First-principles data

bare WC(0001), ending in W, ordered monolayer of the phosphonic acid C4H11O3P (R-PO(OH)2 → RPO3H* + ½ H2, R = butyl), 4.55 molecules per nm², 1 per cell; rev-vdW-DF2 (remark: this kind of calculation missed its lab check; such changes were mostly too negative); work function shift ΔΦ on coating: -2.92 eV
bare Au(111), ordered monolayer of the phosphonic acid C18H39O3P (R-PO(OH)2 → RPO3* + H2, R = octadecyl), 4.58 molecules per nm², 1 per cell; optB88-vdW on rev-vdW-DF2 geometries (remark: this kind of calculation missed its lab check; such changes were mostly too negative; noisy by about 0.05 eV; without the herringbone reconstruction); work function shift ΔΦ on coating: 0.03 eV
Rh(111) (clean surface), ordered monolayer of the thiol C11H24OS (R-SH → RS* + ½ H2, R = 11-hydroxyundecyl), 1-molecule cell, 5.36 molecules/nm²; r²SCAN+rVV10 on rev-vdW-DF2 geometries (remark: this kind of calculation missed its lab check; such changes were mostly too negative); work function shift ΔΦ on coating: -2.23 eV
bare tetragonal SrTiO3(001), SrO-ended, ordered monolayer of the phosphonic acid C10H6F17O3P (R-PO(OH)2 → RPO3H* + H*, R = 1H,1H,2H,2H-perfluorodecyl, H* on a surface anion), 1-molecule cell, 3.3 molecules/nm²; r²SCAN+rVV10 on rev-vdW-DF2 geometries (remark: this kind of calculation missed its lab check; such changes were mostly too negative; protons moved, so the layer isn't quite the equation's product; includes a rearrangement of the surface); change in work function after coating, taken as the vacuum-level step with band bending neglected: 3.19 eV
clean (110) facet of NiAl, ordered monolayer of the amine C8H19N (R-NH2 → RNH2*, R = octyl), 1-molecule cell, 4.33 molecules/nm²; r²SCAN+rVV10 on rev-vdW-DF2 geometries (remark: this kind of calculation missed its lab check; such changes were mostly too negative); work function shift ΔΦ on coating: -3.07 eV
Cu(100) (clean surface), ordered monolayer of the phosphonic acid C11H26NO3P (R-PO(OH)2 → RPO3H* + ½ H2, R = 11-aminoundecyl), 2-molecule cell, 4.51 molecules/nm²; rev-vdW-DF2 (remark: this kind of calculation missed its lab check; such changes were mostly too negative); work function shift ΔΦ on coating: -0.31 eV
clean (100) facet of ZrN, ordered monolayer of the phosphonic acid C4H11O3P (R-PO(OH)2 → RPO3H* + ½ H2, R = butyl), 1-molecule cell, 3.18 molecules/nm²; r²SCAN+rVV10 on rev-vdW-DF2 geometries (remark: this kind of calculation missed its lab check; such changes were mostly too negative); work function shift ΔΦ on coating: 0.34 eV
clean (10-10) facet of GaN, ordered monolayer of the carboxylic acid C9H18O2 (R-COOH → RCOO* + H*, R = octyl, H* on a surface anion), 2-molecule cell, 4.06 molecules/nm²; optB88-vdW on rev-vdW-DF2 geometries (remark: this kind of calculation missed its lab check; such changes were mostly too negative); change in work function after coating, taken as the vacuum-level step with band bending neglected: -0.87 eV
W(110) (clean surface), ordered monolayer of the sulfonic acid C18H38O3S (R-SO3H → RSO3* + ½ H2, R = octadecyl), 1-molecule cell, 3.54 molecules/nm²; optB88-vdW on rev-vdW-DF2 geometries (remark: this kind of calculation missed its lab check; such changes were mostly too negative; noisy by about 0.05 eV); work function shift ΔΦ on coating: -3.05 eV
Co(0001) (clean surface), ordered monolayer of the carboxylic acid C13H10O2 (R-COOH → RCOO* + ½ H2, R = biphenyl-4-yl), 2-molecule cell, 4.76 molecules/nm²; BEEF-vdW on rev-vdW-DF2 geometries (remark: this kind of calculation missed its lab check; such changes were mostly too negative); work function shift ΔΦ on coating: -1.66 eV
Ir(111) (clean surface), ordered monolayer of the amine C10H6F17N (R-NH2 → RNH2*, R = 1H,1H,2H,2H-perfluorodecyl), 1-molecule cell, 2.24 molecules/nm²; r²SCAN+rVV10 on rev-vdW-DF2 geometries (remark: this kind of calculation missed its lab check; such changes were mostly too negative); work function shift ΔΦ on coating: -1.38 eV
Ni(111) (clean surface), ordered monolayer of the thiol C11H22S (R-SH → RS* + ½ H2, R = undec-10-enyl), 1-molecule cell, 4.81 molecules/nm²; r²SCAN+rVV10 on rev-vdW-DF2 geometries (remark: this kind of calculation missed its lab check; such changes were mostly too negative); work function shift ΔΦ on coating: -1.66 eV
Ta(110) (clean surface), ordered monolayer of the phosphonic acid C11H26NO3P (R-PO(OH)2 → RPO3H* + ½ H2, R = 11-aminoundecyl), 2-molecule cell, 3.72 molecules/nm²; optB88-vdW on rev-vdW-DF2 geometries (remark: this kind of calculation missed its lab check; such changes were mostly too negative; noisy by about 0.05 eV; its size may be too small, as electrons may leak into the layer); work function shift ΔΦ on coating: -3.20 eV
clean hexagonal La2O3(0001), ordered monolayer of the thiol C8H18S (R-SH → RS* + H*, R = octyl, H* on a surface anion), 2-molecule cell, 2.99 molecules/nm²; r²SCAN+rVV10 on rev-vdW-DF2 geometries (remark: this kind of calculation missed its lab check; such changes were mostly too negative; includes a rearrangement of the surface); change in work function after coating, taken as the vacuum-level step with band bending neglected: -0.37 eV
bare TiN(100), ordered monolayer of the sulfonic acid C10H5F17O3S (R-SO3H → RSO3* + ½ H2, R = 1H,1H,2H,2H-perfluorodecyl), 3.2 molecules per nm², 2 per cell; BEEF-vdW on rev-vdW-DF2 geometries (remark: this kind of calculation missed its lab check; such changes were mostly too negative); work function shift ΔΦ on coating: 2.29 eV
Pt(111) (clean surface), ordered monolayer of the carboxylic acid C12H25NO2 (R-COOH → RCOO* + ½ H2, R = 11-aminoundecyl), 1-molecule cell, 5 molecules/nm²; optB88-vdW on rev-vdW-DF2 geometries (remark: this kind of calculation missed its lab check; such changes were mostly too negative; noisy by about 0.05 eV); work function shift ΔΦ on coating: -2.25 eV
4H-polytype SiC(0001) with every topmost Si atom bearing one OH, ordered monolayer of the aminosilane C16H37NSi (O-H* + R-SiMe2(NMe2) → O-SiMe2R* + HNMe2, R = dodecyl), 1-molecule cell, 3.05 molecules/nm²; rev-vdW-DF2 (remark: this kind of calculation missed its lab check; on the hexagonally stacked one of this polytype's two terraces; such changes were mostly too negative; the uncoated slab has two close forms, which differ in work function; the reference surface relaxed to a lower form); change in work function after coating, taken as the vacuum-level step with band bending neglected: -0.42 eV
clean β-Ga2O3(010) slab, ordered monolayer of the amine C18H39N (R-NH2 → RNH2*, R = octadecyl), 2-molecule cell, 2.91 molecules/nm²; BEEF-vdW on rev-vdW-DF2 geometries (remark: this kind of calculation missed its lab check; such changes were mostly too negative; includes a rearrangement of the surface); change in work function after coating, taken as the vacuum-level step with band bending neglected: -1.75 eV
bare (-111) surface of the monoclinic polymorph of ZrO2, ordered monolayer of the thiol C6HF5S (R-SH → RS* + H*, R = pentafluorophenyl, H* on a surface anion), 1-molecule cell, 2.25 molecules/nm²; rev-vdW-DF2 (remark: this kind of calculation missed its lab check; such changes were mostly too negative); change in work function after coating, taken as the vacuum-level step with band bending neglected: 0.24 eV
bare rutile GeO2(110), ordered monolayer of the alcohol C12H26O (R-OH → RO* + H*, R = dodecyl, H* on a surface anion), 1-molecule cell, 2.8 molecules/nm²; optB88-vdW on rev-vdW-DF2 geometries (remark: this kind of calculation missed its lab check; sensitive to the slab's thickness; such changes were mostly too negative); change in work function after coating, taken as the vacuum-level step with band bending neglected: -1.59 eV
clean (10-10) facet of AlN, ordered monolayer of the carboxylic acid C7H5F9O2 (R-COOH → RCOO* + H*, R = 1H,1H,2H,2H-perfluorohexyl, H* on a surface anion), 1-molecule cell, 3.24 molecules/nm²; r²SCAN+rVV10 on rev-vdW-DF2 geometries (remark: this kind of calculation missed its lab check; such changes were mostly too negative); change in work function after coating, taken as the vacuum-level step with band bending neglected: -0.04 eV
Ag(111) (clean surface), ordered monolayer of the phosphonic acid C6H2F5O3P (R-PO(OH)2 → RPO3H* + ½ H2, R = pentafluorophenyl), 2-molecule cell, 3.97 molecules/nm²; BEEF-vdW on rev-vdW-DF2 geometries (remark: this kind of calculation missed its lab check; such changes were mostly too negative); work function shift ΔΦ on coating: 1.09 eV
Ru(0001) (clean surface), ordered monolayer of the alcohol C10H5F17O (R-OH → RO* + ½ H2, R = 1H,1H,2H,2H-perfluorodecyl), 1-molecule cell, 2.27 molecules/nm²; rev-vdW-DF2 (remark: this kind of calculation missed its lab check; such changes were mostly too negative); work function shift ΔΦ on coating: -0.07 eV
Re(0001) (clean surface), ordered monolayer of the thiol C8H18S (R-SH → RS* + ½ H2, R = octyl), 1-molecule cell, 3.81 molecules/nm²; r²SCAN+rVV10 on rev-vdW-DF2 geometries (remark: this kind of calculation missed its lab check; such changes were mostly too negative); work function shift ΔΦ on coating: -1.71 eV